Relaxed structures from a DFT study of a C dangling bond (backed by three Si) near the interface of SiO2 on the polar faces of 4H-SiC (model 3)

They can include metastable forms and reference structures, such as a clean host or a free molecule. Learned potentials proposed many of the starting structures, and made any amorphous part.

A reaction's end (C91H9O62Si119, charge +1), relaxed in r2SCAN:
281
Lattice="11.0972 0 0 -0.4268 11.089 0 -0.2774 0.1456 26.3739" pbc="T T T"
C 4.128 4.505 0.593
C 3.281 7.495 0.575
C 0.046 0.06 0.734
C 8.041 0.808 0.65
C 5.034 1.534 0.691
C 1.966 2.192 0.742
C 10.143 3.018 0.713
C 7.13 3.766 0.693
C 1.158 5.23 0.738
C 6.318 6.72 0.746
C 5.515 9.661 0.659
C 9.304 5.98 0.753
C 0.337 8.177 0.785
C 8.521 8.996 0.804
C 2.421 10.418 0.832
Si 3.719 2.759 1.234
Si 9.784 1.268 1.269
Si 6.738 2.017 1.324
Si 0.739 3.504 1.334
Si 8.87 4.233 1.323
Si 5.84 5 1.314
Si 2.871 5.752 1.261
Si 8.029 7.23 1.336
Si 5.015 7.957 1.292
Si 4.191 10.892 1.281
Si -0.082 6.467 1.384
Si 2.036 8.666 1.371
Si 10.24 9.457 1.403
Si 7.18 10.198 1.353
Si 1.632 0.551 1.614
C 9.736 1.284 3.188
C 6.732 2.026 3.196
C 3.728 2.768 3.156
C 0.753 3.505 3.221
C 8.862 4.25 3.199
C 5.862 4.989 3.189
C 2.89 5.738 3.169
C -0.092 6.466 3.25
C 8.025 7.222 3.213
C 5.015 7.95 3.185
C 7.173 10.171 3.223
C 4.175 10.895 3.191
C 2.045 8.672 3.253
C 10.183 9.433 3.274
C 1.62 0.55 3.401
Si 6.306 0.3 3.848
Si 8.447 2.514 3.833
Si 5.439 3.262 3.82
Si 2.465 4.008 3.827
Si 7.58 5.485 3.834
Si 4.586 6.226 3.831
Si 6.728 8.441 3.841
Si 3.349 1.054 3.884
Si 0.318 1.798 3.904
Si 10.575 4.742 3.862
Si 1.619 6.952 3.873
Si 9.732 7.706 3.879
Si 3.748 9.176 3.859
Si 0.774 9.893 3.944
Si 8.885 10.659 3.869
C 6.306 0.298 5.735
C 8.443 2.519 5.726
C 5.447 3.261 5.714
C 2.467 4.005 5.726
C 10.576 4.744 5.749
C 7.583 5.48 5.724
C 4.591 6.222 5.723
C 6.727 8.432 5.731
C 3.334 1.05 5.766
C 0.326 1.792 5.779
C 1.616 6.955 5.759
C 9.724 7.7 5.763
C 3.745 9.178 5.75
C 0.766 9.906 5.812
C 8.874 10.653 5.757
Si 6.729 2.026 6.35
Si 5.87 4.989 6.349
Si 1.616 0.557 6.407
Si 9.718 1.289 6.384
Si 3.746 2.778 6.37
Si 0.763 3.518 6.387
Si 8.868 4.248 6.359
Si 2.892 5.725 6.377
Si -0.091 6.47 6.391
Si 8.012 7.205 6.368
Si 5.019 7.941 6.371
Si 2.046 8.674 6.412
Si 10.148 9.42 6.413
Si 7.162 10.153 6.371
Si 4.176 10.898 6.384
C 6.725 2.021 8.229
C 3.737 2.775 8.249
C 8.874 4.251 8.236
C 5.867 4.988 8.232
C 8.017 7.205 8.248
C 1.609 0.557 8.296
C 9.719 1.283 8.256
C 0.765 3.516 8.272
C 2.886 5.727 8.264
C -0.087 6.478 8.277
C 5.014 7.936 8.256
C 2.039 8.678 8.296
C 10.148 9.422 8.3
C 7.161 10.143 8.255
C 4.166 10.894 8.262
Si 7.159 3.755 8.838
Si 10.992 0.06 8.934
Si 8.011 0.784 8.865
Si 5.007 1.539 8.874
Si 2.044 2.285 8.923
Si 10.149 3.006 8.878
Si 4.156 4.492 8.89
Si 1.183 5.241 8.916
Si 9.302 5.982 8.884
Si 6.311 6.715 8.87
Si 3.31 7.441 8.924
Si 0.333 8.198 8.949
Si 8.446 8.918 8.923
Si 5.448 9.66 8.886
Si 2.461 10.405 8.92
C 8.003 0.771 10.736
C 7.162 3.756 10.7
C 6.318 6.716 10.747
C -0.114 0.067 10.843
C 4.995 1.536 10.757
C 2.045 2.291 10.829
C 10.148 2.995 10.756
C 4.146 4.492 10.782
C 1.175 5.244 10.813
C 9.318 5.984 10.768
C 3.299 7.435 10.832
C 8.456 8.906 10.834
C 5.443 9.652 10.769
C 2.454 10.408 10.812
C 0.336 8.211 10.867
Si 6.722 2.023 11.289
Si 8.88 4.248 11.316
Si 5.875 4.987 11.312
Si 1.606 0.562 11.445
Si 9.667 1.294 11.432
Si 0.739 3.518 11.419
Si 8.024 7.161 11.441
Si 5.023 7.921 11.394
Si 7.154 10.139 11.391
Si 4.17 10.892 11.395
Si 3.761 2.782 11.472
Si 2.871 5.704 11.477
Si -0.087 6.48 11.469
Si 2.049 8.699 11.497
Si 10.149 9.44 11.52
C 6.715 2.001 13.099
C 8.904 4.259 13.138
C 5.855 4.991 13.128
C 1.605 0.594 13.329
C 0.707 3.524 13.3
C 5.027 7.887 13.267
C 7.139 10.113 13.264
C 4.187 10.885 13.277
C 9.612 1.304 13.359
C 2.862 5.682 13.435
C -0.065 6.491 13.39
C 8.027 7.115 13.367
C 2.079 8.726 13.434
C 3.791 2.786 13.453
C 10.154 9.465 13.483
Si 6.319 0.334 13.773
Si 6.739 8.355 13.849
Si 3.36 1.029 13.923
Si 0.238 1.8 13.851
Si 8.282 2.658 13.866
Si 5.646 3.305 13.896
Si 10.51 4.764 13.896
Si 7.535 5.271 13.887
Si 4.628 6.145 13.861
Si 2.388 3.921 14.047
Si 1.647 7 14.04
Si 9.713 7.689 14.023
Si 3.852 9.164 13.97
Si 8.776 10.664 14.003
Si 0.805 9.998 14.074
C 7.162 3.733 15.115
O 6.43 0.542 15.391
O 3.425 0.848 15.547
O 0.092 1.873 15.465
O 10.201 4.831 15.531
O 4.834 5.946 15.474
H 9.699 7.657 15.506
O 6.699 8.248 15.475
O 4.218 9.136 15.606
O 8.451 10.675 15.638
O 2.051 3.647 15.684
O 1.766 7.194 15.68
O 1.013 10.247 15.722
H 7.169 3.725 16.2
Si 7.096 11.09 16.449
Si 1.019 2.653 16.53
Si 5.542 8.734 16.5
Si 2.399 0.172 16.599
Si 10.506 4.881 17.115
Si 4.692 6.037 17.067
Si 1.852 6.758 17.235
O 1.71 1.452 17.348
O 6.293 9.94 17.289
O 7.884 1.201 17.451
O 0.012 3.436 17.529
O 0.562 5.893 17.52
O 3.161 5.868 17.504
O 5.209 7.516 17.517
O 5.49 4.829 17.768
O 2.725 10.531 17.818
O 9.314 5.465 18.063
O 1.82 7.854 18.427
Si 7.583 1.647 18.946
O 7.022 3.161 19.023
Si 5.697 4.074 19.174
O 10.493 7.648 19.442
Si 2.576 10.52 19.427
Si 9.627 6.263 19.462
O 4.442 3.151 19.613
O 6.518 0.66 19.687
Si 0.9 8.221 19.72
O 8.986 1.573 19.757
O 1.147 9.83 19.842
O 3.822 9.592 19.922
O 3.069 0.915 20.091
O 8.181 6.651 20.071
O 5.935 5.211 20.302
O 10.426 5.199 20.413
O 5.89 7.87 20.536
Si 3.847 2.167 20.764
Si 6.736 6.523 20.759
Si 4.764 8.925 21.047
O 1.344 7.628 21.178
Si 6.275 0.587 21.298
Si 9.053 1.653 21.357
O 5.045 1.56 21.679
O 2.924 3.039 21.764
O 9.396 3.157 21.797
Si 10.356 4.441 21.827
O 5.558 10.153 21.769
O 10.16 0.663 21.98
O 7.62 1.188 21.981
O 2.761 5.687 22.097
O 3.816 8.099 22.053
Si 2.455 7.269 22.297
O 7.033 6.271 22.366
O 0.682 4.099 22.476
Si 2.289 4.236 22.628
O 9.603 5.438 22.862
O 8.763 9.659 23.231
Si 8.244 6.052 23.357
Si 9.536 11.075 23.423
O 2.015 7.596 23.865
O -0.1 11.032 24.101
O 2.707 4.187 24.213
O 8.661 7.314 24.23
Si 8.064 8.793 24.397
O 9.054 0.835 24.451
O 6.463 8.666 24.5
O 7.249 2.499 24.62
O 5.279 4.136 24.579
O 7.715 5.088 24.686
O 4.092 6.414 24.745
O 3.97 9.126 24.669
O 5.962 11.157 24.659
Si 3.176 7.746 25.041
Si 3.905 4.838 25.104
Si 7.622 1.018 25.172
Si 5.383 9.715 25.178
Si 6.681 3.823 25.263
H 8.156 5.485 25.491
Si 0.839 0.4 25.555
O 1.375 1.976 25.695
O 8.576 9.425 25.778
O 1.76 10.553 25.779
H 4.755 1.649 25.966
H 9.912 3.175 25.988
H 0.827 5.375 26.012
H 6.034 6.874 26.025
H 9.274 6.288 26.069
H 0.066 8.332 26.061

A reaction's end (C91H9O62Si119, charge +1), relaxed in r2SCAN:
281
Lattice="11.0972 0 0 -0.4268 11.089 0 -0.2774 0.1456 26.3739" pbc="T T T"
C 4.111 4.487 0.581
C 3.256 7.478 0.577
C 0.026 0.045 0.741
C 8.019 0.777 0.661
C 5.013 1.516 0.681
C 1.945 2.174 0.736
C 10.11 2.987 0.743
C 7.114 3.751 0.665
C 1.143 5.205 0.726
C 6.288 6.699 0.742
C 5.498 9.636 0.667
C 0.318 8.173 0.773
C 8.498 8.987 0.807
C 2.401 10.405 0.829
C 9.27 5.951 1.045
Si 3.704 2.745 1.22
Si 9.753 1.239 1.28
Si 6.719 2.009 1.296
Si 0.71 3.485 1.329
Si 8.812 4.181 1.308
Si 5.83 4.97 1.292
Si 2.861 5.732 1.25
Si -0.077 6.459 1.346
Si 7.974 7.232 1.327
Si 4.989 7.939 1.29
Si 4.178 10.876 1.271
Si 2.021 8.652 1.366
Si 10.216 9.442 1.402
Si 7.153 10.182 1.365
Si 1.611 0.536 1.613
C 9.716 1.262 3.199
C 6.712 2.014 3.186
C 3.71 2.755 3.151
C 0.734 3.491 3.219
C 8.842 4.241 3.226
C 5.845 4.974 3.181
C 2.874 5.723 3.163
C 8.004 7.209 3.236
C 4.994 7.935 3.187
C 7.151 10.159 3.235
C 4.156 10.883 3.187
C -0.114 6.451 3.255
C 2.027 8.662 3.251
C 10.165 9.418 3.275
C 1.602 0.537 3.401
Si 6.284 0.292 3.846
Si 8.421 2.483 3.831
Si 5.422 3.249 3.813
Si 2.449 3.993 3.822
Si 7.552 5.47 3.838
Si 4.571 6.21 3.826
Si 6.696 8.439 3.845
Si 3.333 1.043 3.88
Si 0.3 1.784 3.905
Si 10.56 4.724 3.861
Si 1.616 6.942 3.864
Si 9.715 7.698 3.88
Si 3.73 9.166 3.857
Si 0.756 9.882 3.943
Si 8.865 10.642 3.876
C 6.291 0.29 5.735
C 8.427 2.51 5.728
C 5.431 3.252 5.711
C 2.452 3.995 5.724
C 7.566 5.472 5.73
C 4.575 6.211 5.72
C 6.711 8.422 5.737
C 3.729 9.169 5.749
C 3.32 1.041 5.764
C 0.312 1.783 5.78
C 10.563 4.735 5.751
C 1.599 6.946 5.756
C 9.709 7.69 5.766
C 0.751 9.897 5.813
C 8.859 10.642 5.762
Si 6.709 2.018 6.349
Si 1.603 0.549 6.407
Si 9.707 1.279 6.385
Si 3.731 2.768 6.369
Si 0.751 3.507 6.387
Si 8.852 4.239 6.359
Si 5.851 4.978 6.35
Si 2.878 5.713 6.375
Si -0.104 6.461 6.392
Si 7.996 7.197 6.372
Si 5 7.93 6.372
Si 2.032 8.668 6.411
Si 10.135 9.413 6.417
Si 7.147 10.147 6.373
Si 4.161 10.89 6.385
C 6.713 2.017 8.228
C 3.725 2.77 8.247
C 8.863 4.246 8.236
C 5.854 4.983 8.232
C 1.597 0.551 8.296
C 9.707 1.278 8.256
C 0.753 3.511 8.271
C 2.874 5.722 8.262
C -0.099 6.472 8.277
C 8.005 7.2 8.251
C 5.002 7.93 8.257
C 2.027 8.671 8.296
C 10.136 9.416 8.301
C 7.148 10.137 8.256
C 4.154 10.889 8.262
Si 7.146 3.751 8.839
Si 10.982 0.056 8.935
Si 7.999 0.78 8.866
Si 4.994 1.534 8.876
Si 2.033 2.28 8.924
Si 10.139 3.001 8.879
Si 4.144 4.486 8.892
Si 1.173 5.237 8.918
Si 9.291 5.977 8.887
Si 6.299 6.71 8.874
Si 3.298 7.436 8.928
Si 8.435 8.914 8.926
Si 5.436 9.655 8.89
Si 2.45 10.4 8.923
Si 0.322 8.194 8.951
C 7.993 0.77 10.735
C 7.152 3.756 10.7
C 6.308 6.715 10.749
C 10.974 0.065 10.842
C 4.985 1.536 10.756
C 2.036 2.289 10.828
C 10.139 2.994 10.755
C 4.137 4.49 10.782
C 1.168 5.243 10.815
C 9.309 5.984 10.769
C 3.29 7.433 10.835
C 8.446 8.906 10.836
C 5.433 9.65 10.772
C 2.446 10.407 10.814
C 0.328 8.211 10.867
Si 6.713 2.023 11.29
Si 8.871 4.247 11.319
Si 5.865 4.986 11.316
Si 1.597 0.561 11.447
Si 9.657 1.294 11.433
Si 0.731 3.517 11.42
Si 8.014 7.16 11.446
Si 5.014 7.92 11.402
Si 7.145 10.139 11.395
Si 4.163 10.893 11.4
Si 3.752 2.781 11.476
Si 2.865 5.703 11.486
Si -0.094 6.481 11.472
Si 2.042 8.698 11.502
Si 10.141 9.439 11.523
C 6.708 2.005 13.098
C 8.898 4.261 13.138
C 5.849 4.993 13.131
C 1.598 0.596 13.327
C 0.701 3.525 13.297
C 5.021 7.889 13.273
C 7.133 10.117 13.267
C 4.184 10.892 13.281
C 9.605 1.305 13.354
C 2.86 5.683 13.445
C -0.068 6.495 13.387
C 8.02 7.117 13.372
C 2.074 8.729 13.436
C 3.783 2.789 13.453
C 10.149 9.466 13.481
Si 6.318 0.342 13.783
Si 3.353 1.033 13.926
Si 0.23 1.802 13.85
Si 8.276 2.66 13.868
Si 5.641 3.307 13.9
Si 10.507 4.768 13.894
Si 7.529 5.272 13.892
Si 4.628 6.147 13.88
Si 6.733 8.361 13.857
Si 1.646 7.002 14.046
Si 9.71 7.69 14.025
Si 3.848 9.171 13.974
Si 8.773 10.666 14.004
Si 2.379 3.921 14.054
Si 0.8 10 14.078
C 7.158 3.735 15.117
O 6.453 0.572 15.396
O 3.412 0.86 15.548
O 0.075 1.874 15.461
O 10.206 4.846 15.522
O 4.863 5.952 15.49
H 9.698 7.66 15.507
O 6.694 8.269 15.482
O 4.219 9.165 15.604
O 8.458 10.677 15.636
O 2.033 3.644 15.685
O 1.773 7.195 15.682
O 1.008 10.252 15.721
H 7.165 3.73 16.203
Si 0.993 2.656 16.534
Si 5.54 8.77 16.507
Si 7.117 11.116 16.461
Si 2.391 0.179 16.603
Si 10.503 4.902 17.11
Si 4.721 6.067 17.09
Si 1.873 6.75 17.237
O 1.688 1.454 17.348
O 6.297 9.974 17.291
O 7.948 1.214 17.461
O -0.027 3.438 17.519
O 0.597 5.868 17.519
O 3.186 5.862 17.495
O 5.192 7.563 17.522
O 5.555 4.915 17.832
O 2.73 10.54 17.81
O 9.309 5.545 18.005
O 1.848 7.857 18.416
Si 7.656 1.693 18.955
O 7.1 3.208 18.993
Si 5.785 4.122 19.218
Si 9.617 6.317 19.427
O 10.521 7.682 19.417
Si 2.622 10.54 19.424
O 4.532 3.172 19.609
O 6.586 0.706 19.685
Si 0.932 8.225 19.714
O 9.049 1.639 19.783
O 3.895 9.641 19.898
O 1.209 9.829 19.861
O 8.181 6.735 20.019
O 3.108 0.95 20.055
O 10.383 5.2 20.329
O 6.048 5.196 20.399
O 5.874 7.846 20.571
Si 3.905 2.187 20.741
Si 6.805 6.556 20.835
Si 4.805 8.963 21.049
O 1.369 7.594 21.158
Si 6.331 0.619 21.294
Si 9.102 1.708 21.39
O 5.072 1.549 21.67
O 2.998 3.075 21.733
O 5.642 10.175 21.748
Si 10.398 4.53 21.79
O 9.5 3.191 21.858
O 10.14 0.631 21.998
O 7.647 1.269 21.985
O 2.919 5.744 22.083
O 3.796 8.226 22.067
O 0.786 4.228 22.301
Si 2.495 7.3 22.282
O 7.183 6.403 22.417
Si 2.371 4.298 22.562
O 9.71 5.583 22.799
O 8.748 9.59 23.263
Si 9.496 11.026 23.429
Si 8.324 5.99 23.48
O 2.015 7.585 23.85
O -0.135 10.988 24.113
O 2.724 4.206 24.168
O 8.686 7.244 24.434
Si 8.061 8.712 24.435
O 9.028 0.806 24.454
H 10.585 4.08 24.527
O 7.848 4.873 24.529
O 6.452 8.592 24.527
H 0.044 3.594 24.583
O 5.309 4.17 24.589
O 7.128 2.41 24.663
O 3.951 9.115 24.69
O 5.959 11.086 24.656
O 4.092 6.419 24.764
Si 3.16 7.732 25.035
Si 3.927 4.831 25.079
Si 7.592 0.972 25.174
Si 6.775 3.87 25.177
Si 5.385 9.66 25.179
Si 0.81 0.373 25.552
O 1.361 1.947 25.696
O 8.513 9.461 25.793
O 1.736 10.535 25.784
H 4.745 1.643 25.956
H 9.837 3.135 26.024
H 0.823 5.35 26.002
H 6.026 6.854 26.021
H 0.046 8.331 26.049

A reaction's end (C91H9O62Si119, charge +1), relaxed in HSE06:
281
Lattice="11.0972 0 0 -0.4268 11.089 0 -0.2774 0.1456 26.3739" pbc="T T T"
C 4.122 4.501 0.607
C 3.279 7.493 0.589
C 8.04 0.806 0.668
C 5.032 1.533 0.71
C 10.14 3.017 0.732
C 7.127 3.765 0.709
C 5.512 9.659 0.679
C 0.044 0.061 0.751
C 1.961 2.189 0.754
C 1.155 5.228 0.756
C 9.3 5.979 0.77
C 6.315 6.719 0.765
C 0.335 8.175 0.803
C 8.522 8.991 0.814
C 2.414 10.418 0.837
Si 9.782 1.268 1.288
Si 6.735 2.015 1.34
Si 3.714 2.756 1.252
Si 8.867 4.233 1.339
Si 5.834 4.999 1.328
Si 2.868 5.751 1.276
Si 5.011 7.955 1.309
Si 4.186 10.89 1.297
Si 0.737 3.502 1.354
Si -0.086 6.465 1.4
Si 8.027 7.228 1.358
Si 2.035 8.666 1.384
Si 10.238 9.456 1.421
Si 7.181 10.194 1.367
Si 1.63 0.55 1.631
C 9.734 1.283 3.202
C 6.731 2.026 3.21
C 3.725 2.768 3.169
C 0.751 3.504 3.237
C 8.86 4.249 3.212
C 5.86 4.987 3.202
C 2.889 5.737 3.18
C 8.022 7.22 3.23
C 5.012 7.949 3.199
C 7.172 10.169 3.235
C 4.172 10.894 3.203
C -0.095 6.465 3.264
C 2.044 8.672 3.264
C 10.182 9.433 3.288
C 1.618 0.549 3.417
Si 8.445 2.513 3.844
Si 5.437 3.261 3.83
Si 2.463 4.008 3.838
Si 7.577 5.483 3.845
Si 4.584 6.225 3.841
Si 6.304 0.299 3.857
Si 3.348 1.053 3.895
Si 0.317 1.798 3.916
Si 10.573 4.741 3.874
Si 1.618 6.952 3.882
Si 9.73 7.705 3.89
Si 6.726 8.44 3.852
Si 3.746 9.175 3.87
Si 8.884 10.659 3.88
Si 0.773 9.892 3.955
C 6.305 0.297 5.741
C 8.441 2.518 5.733
C 5.446 3.26 5.72
C 2.466 4.005 5.734
C 7.582 5.48 5.732
C 4.59 6.222 5.729
C 6.726 8.432 5.739
C 3.334 1.05 5.774
C 0.324 1.792 5.788
C 10.575 4.744 5.756
C 1.615 6.955 5.765
C 9.723 7.7 5.771
C 3.743 9.178 5.757
C 0.765 9.905 5.82
C 8.873 10.652 5.764
Si 1.615 0.557 6.411
Si 9.717 1.289 6.388
Si 6.727 2.026 6.353
Si 3.745 2.778 6.375
Si 0.762 3.518 6.391
Si 8.867 4.248 6.362
Si 5.869 4.988 6.353
Si 2.891 5.725 6.381
Si -0.092 6.47 6.394
Si 8.011 7.205 6.371
Si 5.018 7.941 6.375
Si 2.045 8.674 6.417
Si 10.147 9.42 6.418
Si 7.161 10.152 6.375
Si 4.175 10.898 6.388
C 6.724 2.021 8.229
C 3.736 2.776 8.249
C 8.875 4.251 8.236
C 5.865 4.988 8.232
C 8.017 7.205 8.248
C 1.608 0.558 8.298
C 9.719 1.283 8.257
C 0.765 3.517 8.273
C 2.886 5.727 8.265
C -0.087 6.479 8.277
C 5.013 7.936 8.257
C 2.039 8.678 8.298
C 10.148 9.423 8.302
C 7.16 10.142 8.255
C 4.166 10.894 8.263
Si 7.159 3.755 8.834
Si 10.992 0.061 8.933
Si 8.011 0.784 8.861
Si 5.006 1.539 8.872
Si 2.044 2.286 8.922
Si 10.15 3.006 8.875
Si 4.155 4.492 8.889
Si 1.183 5.242 8.915
Si 9.302 5.982 8.881
Si 6.311 6.715 8.867
Si 3.309 7.441 8.924
Si 0.333 8.199 8.948
Si 8.446 8.918 8.921
Si 5.448 9.66 8.884
Si 2.46 10.405 8.919
C 8.004 0.771 10.729
C 10.149 2.994 10.749
C 7.163 3.756 10.692
C 6.319 6.717 10.739
C -0.114 0.068 10.838
C 4.994 1.537 10.751
C 2.046 2.293 10.825
C 4.145 4.492 10.776
C 1.176 5.245 10.808
C 9.319 5.986 10.76
C 3.299 7.436 10.828
C 8.457 8.906 10.828
C 5.443 9.652 10.764
C 2.455 10.409 10.809
C 0.337 8.213 10.863
Si 6.722 2.023 11.275
Si 8.882 4.249 11.304
Si 5.874 4.988 11.298
Si 1.606 0.564 11.437
Si 9.666 1.296 11.425
Si 0.738 3.52 11.409
Si 8.024 7.16 11.431
Si 5.024 7.921 11.384
Si 7.155 10.139 11.38
Si 4.171 10.893 11.387
Si 3.762 2.782 11.467
Si 2.871 5.705 11.472
Si -0.086 6.481 11.462
Si 2.05 8.7 11.492
Si 10.15 9.441 11.512
C 6.715 2 13.082
C 8.908 4.26 13.123
C 5.855 4.993 13.11
C 1.606 0.598 13.317
C 9.609 1.308 13.348
C 0.707 3.527 13.288
C 5.028 7.885 13.254
C 7.141 10.112 13.251
C 4.189 10.887 13.268
C 3.796 2.788 13.443
C 2.861 5.683 13.426
C -0.063 6.495 13.379
C 8.028 7.11 13.352
C 2.082 8.729 13.425
C 10.155 9.467 13.468
Si 6.324 0.335 13.759
Si 0.237 1.804 13.835
Si 8.28 2.661 13.846
Si 4.629 6.144 13.847
Si 6.741 8.353 13.829
Si 3.361 1.03 13.912
Si 5.649 3.307 13.875
Si 10.511 4.769 13.885
Si 7.535 5.269 13.866
Si 2.388 3.921 14.032
Si 1.648 7.004 14.03
Si 9.713 7.691 14.005
Si 3.857 9.164 13.956
Si 8.777 10.665 13.986
Si 0.806 10.002 14.061
C 7.162 3.735 15.087
O 6.445 0.546 15.374
O 0.088 1.882 15.447
O 3.421 0.845 15.535
O 10.2 4.845 15.519
O 4.838 5.938 15.457
H 9.692 7.663 15.487
O 6.71 8.244 15.453
O 4.232 9.132 15.587
O 8.457 10.672 15.619
O 2.049 3.647 15.664
O 1.76 7.202 15.67
O 1.008 10.256 15.706
H 7.165 3.728 16.171
Si 7.106 11.085 16.43
Si 1.015 2.661 16.508
Si 5.555 8.728 16.475
Si 2.39 0.179 16.584
Si 4.696 6.038 17.049
Si 10.51 4.892 17.102
Si 1.852 6.769 17.224
O 1.703 1.461 17.325
O 6.304 9.934 17.262
O 7.895 1.187 17.44
O 0.012 3.445 17.507
O 0.57 5.896 17.507
O 3.166 5.889 17.486
O 5.226 7.512 17.491
O 5.481 4.828 17.757
O 2.702 10.541 17.812
O 9.327 5.477 18.058
O 1.815 7.855 18.425
Si 7.588 1.641 18.93
O 7.02 3.152 18.991
Si 5.703 4.069 19.157
O 10.498 7.653 19.445
Si 2.568 10.53 19.42
Si 9.624 6.276 19.457
O 4.449 3.154 19.61
O 6.521 0.662 19.671
O 8.986 1.563 19.746
Si 0.904 8.223 19.721
O 1.149 9.83 19.844
O 3.82 9.61 19.914
O 8.175 6.679 20.045
O 3.058 0.927 20.079
O 5.961 5.202 20.283
O 10.398 5.214 20.425
O 5.869 7.858 20.53
Si 6.738 6.525 20.742
Si 3.844 2.172 20.754
Si 4.761 8.933 21.033
O 1.349 7.63 21.179
Si 6.275 0.591 21.278
Si 9.057 1.639 21.345
O 5.038 1.55 21.66
O 5.571 10.155 21.742
O 2.932 3.052 21.755
O 9.436 3.132 21.781
Si 10.358 4.438 21.826
O 10.14 0.633 21.983
O 7.612 1.204 21.96
O 3.808 8.127 22.048
O 2.778 5.702 22.101
O 7.046 6.266 22.345
Si 2.461 7.281 22.299
O 0.695 4.127 22.46
Si 2.3 4.25 22.621
O 9.585 5.395 22.881
O 8.789 9.64 23.261
Si 8.235 6.037 23.356
Si 9.532 11.07 23.437
O 2.03 7.599 23.869
O -0.106 11.063 24.118
O 2.71 4.19 24.206
O 8.65 7.297 24.228
Si 8.074 8.781 24.417
O 9.033 0.816 24.458
O 6.474 8.678 24.523
O 7.247 2.496 24.641
O 5.27 4.122 24.6
O 7.692 5.088 24.691
O 3.98 9.116 24.689
O 5.949 11.159 24.686
O 4.091 6.406 24.765
Si 3.899 4.831 25.115
Si 3.182 7.739 25.053
Si 7.612 1.015 25.19
Si 5.386 9.713 25.201
Si 6.672 3.817 25.28
H 8.124 5.49 25.489
Si 0.836 0.41 25.576
O 1.373 1.98 25.729
O 8.587 9.39 25.805
O 1.753 10.565 25.803
H 4.753 1.647 25.986
H 9.912 3.173 26.009
H 0.823 5.37 26.032
H 6.03 6.877 26.045
H 9.26 6.283 26.084
H 0.064 8.332 26.08
